Q: What does r²SCAN+rVV10 give for SiH$_2$I$_2$ adsorbate on the (101) surface of α-cristobalite SiO$_2$ with a single silanol coverage of 4.9 per nm² (coverage 0.61 per nm², intact)?
A: The substrate deformation energy E$_{def}$,sub is 0.08 eV, the adsorbate deformation energy is 0.00 eV, the adsorbate-surface interaction energy relative to the deformed fragments is -0.59 eV, the nonlocal vdW term of the adsorption energy is -0.29 eV, the ΔZPE_ads is 0.01 eV and the highest harmonic vibrational frequency of the adsorbate is 2283 cm^-1.

Q: What does detailed balance with unit sticking on r²SCAN+rVV10//rev-vdW-DF2 give for SiF$_3$N(CH$_3$)$_2$/IrSi(011), Si-terminated, axes b < a < c (remark: the same calculation in rev-vdW-DF2 missed its lab check on binding energies)?
A: The desorption rate constant at 200 °C, log10(k/s⁻¹) is 5.6, the desorption rate constant at 300 °C, log10(k/s⁻¹) is 7.7 and the desorption rate constant at 400 °C, log10(k/s⁻¹) is 9.2.

Task: estimate the optB88-vdW//r²SCAN+rVV10 result for the reaction HfCp(NMe2)3 → C11H22HfN3* + H* (by C-H scission; HfCp(NMe2)3 = (cyclopentadienyl)tris(dimethylamido)hafnium) at a full inhibitor layer of methanesulfonic acid (bound by MeSO3H → CH3SO3* + ½ H2; 5.7 per nm²), less one molecule per cell, on bare Ru(0001) (1.57 nm² cell) (remark: not checked against measurements; the inhibitors move aside, over an unknown barrier).
Answer: transition-state energy relative to the separated reactants 0.18 eV, activation barrier from the adsorbed state 1.05 eV and change in transition-state energy on inhibition, inhibited minus uninhibited, most favourable site on each surface 2.36 eV

Q: What does optB88-vdW//r²SCAN+rVV10 give for tetrakis(dimethylamido)hafnium adsorbed on a full inhibitor layer of methanethiol (bound by MeSH → CH3S* + ½ H2; 6.1 per nm²), less one molecule per cell, on bare Cu(111) (1.48 nm² cell) (remark: not checked against measurements; the inhibitors move aside, over an unknown barrier)?
A: The molecular ΔE$_{ads}$ (negative for binding) is -0.64 eV.

Task: estimate the transition-state theory on ωB97M-V//r²SCAN+rVV10 result for the reaction Hf(NMe2)4 → HfC8H24N4(H)* (in which the surface's O-H bond parts, with what it took from the surface in brackets; Hf(NMe2)4 = tetrakis(dimethylamido)hafnium) at a full inhibitor layer of pyrrole (bound by pyrrole + OH* → C4H4N* + H2O; 3.3 per nm²) on amorphous HfO$_2$ with 6.7×10¹⁴ OH/cm² (1.19 nm² cell, gas at 10 Pa) (remark: not checked against measurements; from a constrained structure, not a true saddle; one patch of a glass that a learned potential made; the top may be a constrained point on the way into the layer; with estimated vibrations).
Answer: Arrhenius activation energy referenced to the adsorbed state at 250 °C 0.42 eV, decadic logarithm of the rate coefficient in s⁻¹ for reaction out of the adsorbed state at 250 °C 3.6, base-10 logarithm of the reverse rate coefficient in s⁻¹ at 250 °C 1.3 and lg(r$_f$ / s⁻¹) per site, reverse reaction excluded, T = 250 °C -1.6

Q: What does r2SCAN give for the complex formed by an O interstitial and interstitial H in indium gallium zinc oxide (InGaZnO$_4$) in P2/m (with its cations ordered, net spin 0 μB at charge +1 and 1 μB at charge 0, in a metastable form at charge +1) (remark: one charge is never the lowest (negative U); from an extrapolated curve; such values missed their lab check)?
A: The E$_{rel}$ (q = +1, from the q = 0 geometry) is 2.14 eV and the E$_{rel}$ (q = 0, from the q = +1 geometry) is 3.05 eV.

Task: estimate the LC-ωPBE result for a threefold-coordinated Ge atom bonded to three Si atoms near the interface of strain-relaxed Si$_{0.75}$Ge$_{0.25}$(001) with SiO$_2$ (0.5 Å into the Si0.75Ge0.25 from interface 2, total charge 0, reaction: Ge• + H2 → Ge-H + H) (remark: one path at one site in one model; the same calculation in HSE06 missed its lab check).
Answer: energy of the initial state with respect to the neutral dangling bond plus free H$_2$ 0.03 eV, E$_{TS}$ relative to neutral DB + H$_2$(g) 1.32 eV and asymptotic reaction energy (separated reactants to separated products) 1.24 eV

Q: What does B2GP-PLYP-D3(BJ)//ωB97X-D3(BJ) give for electron-impact ion-pair formation from gas-phase W(C$_2$H$_4$)(CO)$_5$ producing W(CO)$_5$⁻ and C$_2$H$_4$⁺ (remark: not checked against measurements)?
A: The E$_{th}$ (thermochemical, 0 K) is 9.62 eV.

Q: What does LAK on r²SCAN geometries give for an O atom (bonded to 1 Ga and 3 Zn; 2.55 Å from the defect) at interstitial H (charge +1; as a hydroxyl; nearest metals Zn at 2.4 Å, Zn at 2.6 Å, Zn at 2.6 Å, Zn at 2.6 Å and Zn at 2.7 Å) in amorphous Ga-Zn oxide (Ga:Zn = 1:5) (remark: such values missed their lab check; a learned potential made the glass)?
A: The ¹⁷O quadrupolar coupling constant C_Q is -2.94 MHz.

Task: estimate the ωB97X-D3(BJ) result for gaseous GeMe4 (name: tetramethylgermane).
Answer: zero-point vibrational energy (ZPVE) 3.996 eV

Q: What does r²SCAN on PBEsol geometries give for a random distribution of interstitial carbon in Mo in Im$\bar{3}$m (3.0 per 100 lattice sites)?
A: The approximate percentage of the projected density of states at E$_F$ on Mo atoms is 100 % and the approximate percentage of the projected density of states at E$_F$ on C atoms is 0.0 %.

Q: What does rev-vdW-DF2//r²SCAN+rVV10 give for SiMe3Cl adsorbed on Si(100)-(2×1), with one NH2 and one H on each dimer, and every NH2 on the same side of the row (coverage 0.85 per nm², intact) (remark: not checked against measurements)?
A: The adsorbate binding energy E$_b$ (more negative = stronger binding) is -0.42 eV.

Q: What does HSE06 give for Pb substituting for Y in cubic Y$_2$O$_3$ in Ia$\bar{3}$ (on the 8a site with 6 O neighbours at a mean 2.28 Å) (remark: spin-orbit coupling matters here, and is left out; the host's gap may be too narrow; this method missed its lab check)?
A: The ε(+/-) − E$_v$ is 2.60 eV and the E$_c$ − ε(+/-) is 3.05 eV.

Q: What does B2GP-PLYP-D3(BJ)//ωB97X-D3(BJ) give for gaseous TaF2 (name: tantalum difluoride) (remark: the doublet is spin-contaminated, so the true gap may differ much; a ground state's spin is unsure)?
A: The E$_{el}$(doublet) − E$_{el}$(quartet) is 0.11 eV.

Task: estimate the r²SCAN+rVV10 result for the reaction N-H* + SiMe3(NMe2) → N-SiMe3* + HNMe2 (first ligand exchange) on TiN(111), with a full layer of NH in the places of the next N (0.93 nm² cell).
Answer: R(H-N) in the transition-state geometry, new bond 1.05 angstrom, R(Si-N) in the transition-state geometry, new bond 2.07 angstrom, transition-state interatomic distance of the N–H bond broken in the reaction 1.65 angstrom, transition-state interatomic distance of the Si–N bond broken in the reaction 2.04 angstrom and lower bound on ν$_{imag}$ at the transition state 64 cm^-1

Task: estimate the DD-PBE0 on HSE06 geometries result for a vacancy of Si in 3C-SiC in F-43m (3C polytype, charge -1, spin 3/2, about Td symmetry, nucleus: Si with 4 C at 1.88 to 1.89 Å, 3.58 Å from the atom with the most spin, mean of 6 alike).
Answer: ∫(ρ↑ − ρ↓) dV over the atom's Voronoi cell 0.001 electrons

Q: What does rev-vdW-DF2//r²SCAN+rVV10 give for the etch step (*Ge)(*GeH)(*Si)Si(OH) + HBr(g) → (*Ge)(*GeH)(*Si)SiBr + H2O(g) (HBr replacing OH) on Si$_{0.5}$Ge$_{0.5}$(100) surface with OH on the Si atom and H on the Ge atom of every dimer, on alternating sides of the dimer row (at the Si that starts bonded to O at 1.66, Si at 2.36, Ge at 2.40 and Ge at 2.47 Å, whose 1.66 Å bond breaks, 1.22 nm² cell) (remark: r2SCAN+rVV10 missed its lab check on barriers; one random arrangement of the alloy)?
A: The activation energy from the adsorbed state is 0.57 eV, the transition-state energy relative to the separated reactants is 0.10 eV and the reverse barrier height measured from the adsorbed product state is 0.82 eV.

Task: estimate the r2SCAN result for interfacial Ti in the coincidence cell of Cu(111) on Ta-terminated trigonal Ta$_2$N(0001) (most stable site, one solute atom per 0.72 nm², matched at 13:9 surface cells, rotated by 13.9°, Ta2N strained by -1.2% and -1.2%) (remark: an idealized interface, with no sites tried inside the Ta2N).
Answer: shortest Ti–Cu interatomic distance involving the solute 2.49 angstrom, shortest Ti–Ta interatomic distance involving the solute 2.66 angstrom, Bader charge of solute Ti 1.26 e, Hirshfeld magnetic moment on the Ti solute atom 0.00 Bohr magnetons and Voronoi polyhedral volume of the Ti solute atom 13.3 Å³

Q: What does scalar-relativistic r²SCAN give for an isolated system of one neutral fluorine atom and one neutral lanthanum atom (lowest electronic state found, classical scattering by the repulsive part of the potential, La striking F at rest, by laboratory energy) (remark: not checked against measurements; the basis may hold a barely bound electron too tightly)?
A: The elastic stopping cross section at 24934 eV is 2450 eV Å².

Task: estimate the ωB97M-V//PBE0-D3(BJ) result for the gas-phase reaction B(iPr)Cl2 → BHCl2 + propene (remark: this method missed its lab check).
Answer: ΔH^‡(298 K), single step 168.9 kJ/mol, Gibbs free energy of activation at 298 K and 1 bar (one step) 174 kJ/mol, Gibbs free energy of activation at 500 K and 1 bar (one step) 177 kJ/mol and Gibbs free energy of activation at 700 K and 1 bar (one step) 180 kJ/mol

Q: What does r2SCAN give for the junction of two (111)-oriented face-centered cubic iridium crystals separated by 2 atomic planes of (110)-oriented body-centered cubic molybdenum (listed from the bottom up, matched at 15:14:15 surface cells, strained by up to 1.4%, each crystal's close-packed rows turned from the last one's by 11° then 11°, the two leads aligned) (remark: an idealized interface; a layer is distorted or partly rebuilt; a lower structure may exist)?
A: The net Bader charge per unit area of the lower Ir is -5.4 e/nm², the σ$_{Bader}$(Mo) is 10.8 e/nm² and the Q$_{Bader}$/A of the upper Ir is -5.4 e/nm².

Task: estimate the r²SCAN-D4//ωB97X-D3(BJ) result for the gas-phase dissociative electron attachment e⁻ + Al(CH2Ph)Cl2 → AlCl2⁻ + CH2Ph (remark: not checked against measurements).
Answer: E$_{th}$ (thermochemical, 0 K) 0.63 eV

Task: estimate the ωB97M-V//ωB97X-D3(BJ) result for gaseous TaHCl2 (name: dichlorohydridotantalum) (remark: a ground state's spin is unsure).
Answer: Ta 5d character of the excess-electron orbital in the relaxed anion 83 %, Cl 3p character of the excess-electron orbital in the relaxed anion 12 %, fraction of the excess-electron orbital not spanned by the occupied free-atom shells at the anion equilibrium geometry 5 % and r$_{rms}$ (added-electron orbital, anion at its optimized geometry) 1.5 angstrom

Q: What does ωB97M-V/SMD//B3LYP-D4 give for Si-Si oxidation in the SiH$_2$(OH)-SiH$_2$SiH$_3$ silicon cluster model by H$_2$O$_2$(aq) (3 further explicit waters, etchant at 1 mol/L, multistep oxidation) (remark: this method missed its lab check)?
A: The electronic energy of the pre-reaction complex with respect to the separated reactants is -35.4 kJ/mol, the electronic energy of the first saddle point (Si–O bond making with H transfer) relative to the separated-reactant asymptote is 16.8 kJ/mol, the electronic energy of the intermediate adduct with respect to the isolated reactants is 11.6 kJ/mol, the electronic energy of the second transition state relative to the separated reactants (Si-O forms, Si-Si breaks, O-O breaks and H transfer) is 46.0 kJ/mol and the electronic energy of the post-reactive complex measured from the reactants at infinite separation is -568.1 kJ/mol.

Q: What does PBEsol give for an isolated Lu adatom on C15-type Al$_2$Lu(100) with Lu termination (ideal cut, lowest-energy termination) (remark: the same calculation in r2SCAN missed its lab check on pure metals' adatoms; its lowest form is Lu on Al's site plus Al adatom; this ideal face wouldn't be stable in equilibrium)?
A: The barrier height for defect migration along the slower of two perpendicular surface axes is 1.34 eV, the activation energy of diffusion, formation plus migration (along the slower of two perpendicular surface axes, stoichiometric crystal at 300 °C) is 1.87 eV, the migration barrier counted from the lowest metastable state on its path (along the slower of two perpendicular surface axes) is 0.96 eV, the barrier height for defect migration along the faster of two perpendicular surface axes is 0.99 eV, the activation energy of diffusion, formation plus migration (along the faster of two perpendicular surface axes, stoichiometric crystal at 300 °C) is 1.52 eV and the migration barrier counted from the lowest metastable state on its path (along the faster of two perpendicular surface axes) is 0.61 eV.

Task: estimate the LC-ωPBE-D3(BJ)/SMD//B3LYP-D4 result for the aqueous cleavage of the Hf-O bond of Hf(OH)3-OTi(OH)3 (a cluster model of doped or mixed HfO2) by HF (3 further explicit waters, etchant at 1 mol/L, a path on which the metal first binds the new group) (remark: this method missed its lab check; the change with temperature is unreliable; the metal has fewer neighbors than in many solids, so may react far more easily than its film; the metal may hold too few waters; ωB97M-V's barriers on metals are below measured ones; forms with a further bridge, which can be much lower, were left out).
Answer: log10 of the per-bond transition state theory rate in s⁻¹ at 80 °C in 1 M etchant 2.4

Task: estimate the r²SCAN ΔSCF on r²SCAN+rVV10 geometries result for an O atom (bonded to C, and to Rh of the surface) of intact adsorbed CF3COOH on pristine Rh(111) (coverage 1.01 per nm²) (remark: its lab check passed, but had no case like this).
Answer: O 1s core-level binding energy (CLBE, Fermi-level reference, aligned to one measured peak) 530.21 eV

Task: estimate the harmonic transition-state theory on optB88-vdW//rev-vdW-DF2 result for the reaction Ru(chd)* → Ru* + chd* on Ru/Si-terminated CsCl-type RuSi(110) (chd: 1,3-cyclohexadiene) (remark: the same calculation in rev-vdW-DF2 missed its lab check on barriers; only an estimate, as no saddle converged).
Answer: base-10 logarithm of the forward reaction rate constant in s⁻¹ at 200 °C -7.7, base-10 logarithm of the forward reaction rate constant in s⁻¹ at 300 °C -4.2, base-10 logarithm of the forward reaction rate constant in s⁻¹ at 400 °C -1.7 and log10 of the reverse rate constant in s⁻¹ at 300 °C, per site at unit coverages 6.0

Task: estimate the scalar-relativistic PBE0 result for an isolated system of one neutral magnesium atom and one neutral hafnium atom (lowest electronic state found, relative to the separate atoms) (remark: not checked against measurements; lacks spin-orbit coupling, which matters here).
Answer: V(r = 0.9 Å) 159.1 eV, V(r = 1 Å) 106.5 eV, V(r = 1.1 Å) 71.21 eV, V(r = 1.2 Å) 47.94 eV, V(r = 1.3 Å) 32.76 eV and V(r = 1.4 Å) 22.88 eV

Q: What does HISS + transition-state theory with r²SCAN prefactors give for H interstitial in amorphous In-Zn-O (In:Zn = 1:5) (150-atom sample no. 1) (remark: a learned potential made the glass; the activation energy is too high, to judge by measurements)?
A: The log₁₀(D / cm² s⁻¹) in charge state +1 at 100 °C is -19.8, the log₁₀(D / cm² s⁻¹) in charge state +1 at 200 °C is -15.8, the log₁₀(D / cm² s⁻¹) in charge state +1 at 300 °C is -13.2 and the log₁₀(D / cm² s⁻¹) in charge state +1 at 400 °C is -11.4.

Q: What does HSE06 give for the complex formed by a missing O atom and Ge substituting for Al in corundum (Al$_2$O$_3$) (charge -2, spin 1/2, about C1 symmetry, nucleus: O with 4 Al at 1.86 to 1.96 Å, 3.0 Å from the atom with the most spin)?
A: The ¹⁷O Fermi contact term is -23.6 MHz, the ¹⁷O anisotropic HFCC A$_{aniso}$ (A∥ = A$_{iso}$ + 2A_aniso) is -2.32 MHz, the ¹⁷O C$_Q$ is 1.99 MHz, the asymmetry parameter of the electric-field-gradient (EFG) tensor is 0.59, the ∫(ρ↑ − ρ↓) dV over the atom's Voronoi cell is 0.024 electrons and the PAW-sphere s spin population of the atom is 0.003 electrons.

Task: estimate the HSE06 on r²SCAN geometries result for an H atom (neighbours Zn at 1.71 Å (which has 3 O), Zn at 1.71 Å (3 O); nearest O at 2.83 and 2.86 Å) at an O vacancy holding two H (charge +2; as one H on metal and a hydroxyl; the missing O was bonded to 1 Ga and 3 Zn; nearest metals Zn at 1.8 Å, Zn at 1.9 Å, Zn at 2.1 Å, Ga at 2.4 Å and In at 3.4 Å) in amorphous In-Ga-Zn oxide (In:Ga:Zn = 1:2:1) (remark: such values missed their lab check, which had only other elements; a learned potential made the glass).
Answer: ²H quadrupole coupling constant C_Q 0.047 MHz and EFG tensor asymmetry 0.76